Calculated properties

Q: What does DD-RSH-CAM give for vanadium replacing indium in ordered In<sub>0.25</sub>Al<sub>0.75</sub>As [P-43m, No. 215] (alloy with ordered site occupancies) (remark: this method missed its lab check on levels)?
A: The zero-phonon line for hole capture in charge state -1 is 1.37 eV, the d<sub>FC</sub> (hole capture, initial charge state -1) is 0.22 eV, the mean phonon energy E<sub>ph</sub> for capture of a hole by the -1 charge state is 30 meV, the HR factor S, lower limit (h⁺ capture, charge state -1) is 7.5, the classical barrier for nonradiative hole capture in charge state -1 is 1.48 eV and the luminescence band maximum for radiative capture of a hole by the defect with charge -1 is 1.15 eV.

Task: estimate the HSE06 result for platinum replacing aluminum in α-aluminium oxide (ground-state structure at each charge state q) (remark: not checked against measurements).
Answer: defect relaxation volume for q = 0 9.0 Å3

Task: estimate the harmonic transition-state theory on rev-vdW-DF2 result for the surface reaction H<sub>2</sub>O<sub>2</sub>_ads → OOH_ads + H_ads on Ir(111) with 2.9 × 10¹⁴ cm⁻² of preadsorbed PF<sub>3</sub> (simulation cell of 1.03 nm² in the surface plane) (remark: this method missed its lab check on clean surfaces' barriers; any barrier to entering the layer is left out; may be too fast, as any rise to the separated fragments isn't counted; a reactant or product has no intact minimum; further bonds break past the saddle).
Answer: log10 of the probability of reaction per impinging gas molecule at 300 °C, provided the layer does not block it -1.6

Task: estimate the r2SCAN+rVV10 result for the band of the O-H stretch of hydrogen-bonded OH bonded to two La (one mode per cell) at the reacting site before the step O-H* + HfCl4 → O-HfCl3* + HCl on hydroxylated (0001) face of La<sub>2</sub>O<sub>3</sub> in the hexagonal phase with an areal density of 10.0 OH per nm² (lateral cell size 1.2 nm²) (remark: not checked against measurements; one of several forms of this termination).
Answer: IR intensity per cell with the field normal to the surface 5.0 km/mol

Q: What does r2SCAN ΔSCF on r2SCAN+rVV10 geometries give for a surface Ta atom (bonded to 2 H and 10 Ta; level with the adsorbate-free surface's top heavy atom; one of 2 alike) beside reacted GeH4 (split into GeH (on Ta) and 3 × H (on Ta)) on bare Ta(110) (coverage 0.81 per nm²) (remark: its lab check passed, but had no case like this; other products may be lower)?
A: The binding energy of the Ta 4f7/2 photoemission line (zero at the Fermi level, calibrated using one measured line) is 22.06 eV, the Ta 4f7/2 CLS relative to the substrate component is 0.49 eV, the Ta 4f7/2 XPS shift due to initial-state effects, measured from the substrate's own peak is 0.56 eV and the core-hole screening contribution to the Ta 4f7/2 BE shift relative to the substrate signal is -0.07 eV.

Task: estimate the RPBE//rev-vdW-DF2 result for cleavage of SiH<sub>3</sub>CH<sub>3</sub>* into SiH<sub>2</sub>CH<sub>3</sub>* + H* on a CoSi<sub>2</sub>(111) slab terminated by Si and pre-covered by 3.4 acac per nm² (1.49 nm² cell, acac: acetylacetonate) (remark: the layer has a lower arrangement that the search missed; the clean surface's cell may differ in width).
Answer: ΔE<sub>a</sub>,app (covered − clean), with gas-phase reference states 1.76 eV

Q: What does PBEsol give for the band of the O-H stretch of hydrogen-bonded OH bonded to Si (the higher in wavenumber of 2 such; one mode per cell) at the reacting site after the step O-H* + Si(nPr)(OMe)3 → O-Si(OMe)3* + C3H8 on OH-terminated amorphous SiO<sub>2</sub> (4.1 OH nm⁻²) (lateral cell size 1.5 nm²) (remark: such values missed their lab check in r2SCAN+rVV10; one small patch, and a learned potential made the glass; the product may have lower forms)?
A: The wave number (harmonic) is 3204 cm^-1.

Task: estimate the HSE06//r2SCAN+rVV10 result for 4H-SiC(000-1) with one H on each top C atom, after adsorbing 8.1 H per nm² (lateral cell area of 0.98 nm²) (remark: a rebuilt layer, which a real surface needn't reach; on the hexagonally stacked one of this polytype's two terraces; r2SCAN+rVV10 missed its lab check on level shifts).
Answer: ΔE<sub>vac</sub> vs. the unmodified surface (referenced to the potential deep in the slab) 0.60 eV

Q: What does HSE06 + one-dimensional multiphonon theory give for Al on Ti's site in tetragonal SrTiO3 [I4/mcm] (net spin 2 μB at charge +1 and 1 μB at charge 0) (remark: one charge is never the lowest (negative U); depends on the cell's size; may include a distortion of the host itself; from an extrapolated curve; such values missed their lab check badly, and real capture can be far faster)?
A: The hole-capture cross section of the 0 charge state at 300 K, direct multiphonon process is 5.5e-16 cm², the hole-capture cross section of the 0 charge state at 150 K, direct multiphonon process is 1.2e-16 cm², the hole-capture cross section of the 0 charge state at 450 K, direct multiphonon process is 1.2e-15 cm², the nonradiative hole capture coefficient at 300 K, direct multiphonon emission, for a centre initially in charge state 0 is 3.6e-09 cm³/s and the E<sub>a</sub> of the hole-capture cross-section σ<sub>p</sub>(T) around 300 K (initial charge state q = 0) is 0.06 eV.

Task: estimate the r2SCAN result for RuSi [Pm-3m] (under a constant hydrostatic pressure of 8 GPa, in tension along [111], other stresses relaxed, stress and strain counted from the hydrostatic state) (remark: past the first instability in r2SCAN).
Answer: Cauchy stress at 10% tensile strain 19.9 GPa, Cauchy stress at 12.5% tensile strain 22.3 GPa, Cauchy stress at 15% tensile strain 23.9 GPa, Cauchy stress at 17.5% tensile strain 24.8 GPa, Cauchy stress at 20% tensile strain 25.3 GPa and Cauchy stress at 22.5% tensile strain 25.5 GPa

Q: What does RPBE at r2SCAN's lattice give for a defect pair of aluminum replacing indium and molybdenum replacing indium in bixbyite indium sesquioxide (defect charge +3, C1 point symmetry) (remark: the structure may be metastable in r2SCAN; further local modes may be missing)?
A: The d<sub>min</sub>(Al–O) at the defect is 1.888 Å.

Q: What does B3LYP-D4/C-PCM give for the first transition state in the aqueous cleavage of the Ge-Ge bond of GeH(OH)2-GeH3 (a cluster model of germanium) by water (helped by NH3) (3 further explicit waters, etchant at 1 mol/L, associative path; at this point: Ge-O forms and H transfer)?
A: The length of the Ge–Ge bond to the leaving group is 2.437 Å, the absolute value of the imaginary frequency is 909 cm^-1, the incipient Ge–O bond length is 2.133 Å and the entering group–reaction centre–leaving group angle is 86 °.